First-principles data

Ga2 Ir3 Ti2 [R-3m, no. 166] by r2SCAN meta-GGA → unscreened plasma energy of free electrons 3.62 eV, least unscreened plasma energy over polarisations 3.31 eV, lowest plasmon 14.31 eV, sunlight absorbed by an opaque piece 51 %, daylight through a 10 nm film 24 %, width of hyperbolic range 0.00 eV
Y2Co3Ru [R-3m] by r2SCAN meta-GGA → unscreened plasma energy of free electrons 3.47 eV, least unscreened plasma energy over polarisations 3.22 eV, lowest plasmon 9.25 eV, sunlight absorbed by an opaque piece 40 %, daylight through a 10 nm film 17 %, width of hyperbolic range 0.00 eV
BaAuSn3 [I4mm] by r2SCAN meta-GGA → unscreened plasma energy of free electrons 4.50 eV, least unscreened plasma energy over polarisations 2.16 eV, lowest plasmon 11.06 eV, sunlight absorbed by an opaque piece 39 %, daylight through a 10 nm film 21 %, width of hyperbolic range 0.00 eV
Co3 Pt3 Ti2 [Pmmm, no. 47] by r2SCAN meta-GGA → unscreened plasma energy of free electrons 3.36 eV, least unscreened plasma energy over polarisations 2.66 eV, lowest plasmon 11.76 eV, sunlight absorbed by an opaque piece 39 %, daylight through a 10 nm film 8 %, width of hyperbolic range 0.00 eV
Ge1 La1 Ni2 [R-3m, no. 166] by r2SCAN meta-GGA → unscreened plasma energy of free electrons 4.89 eV, least unscreened plasma energy over polarisations 3.11 eV, lowest plasmon 12.93 eV, plasmonic quality −ε1/ε2 at 633 nm 0.36, sunlight absorbed by an opaque piece 41 %, daylight through a 10 nm film 34 %
Au8 Mg2 Zn1 [Immm, no. 71] by r2SCAN meta-GGA → unscreened plasma energy of free electrons 6.23 eV, least unscreened plasma energy over polarisations 5.37 eV, plasmonic quality −ε1/ε2 at 633 nm 2.1, sunlight absorbed by an opaque piece 21 %, daylight through a 10 nm film 35 %, width of hyperbolic range 0.00 eV
Ag1 As4 La2 Ni3 [P-4m2, no. 115] by r2SCAN meta-GGA → unscreened plasma energy of free electrons 3.19 eV, least unscreened plasma energy over polarisations 2.63 eV, lowest plasmon 15.79 eV, sunlight absorbed by an opaque piece 49 %, daylight through a 10 nm film 28 %, width of hyperbolic range 0.00 eV
Ag1 Te1 [C2/m, no. 12] by r²SCAN+rVV10 → unscreened plasma energy of free electrons 3.98 eV, least unscreened plasma energy over polarisations 3.30 eV, lowest plasmon 11.89 eV, sunlight absorbed by an opaque piece 58 %, daylight through a 10 nm film 44 %, width of hyperbolic range 0.00 eV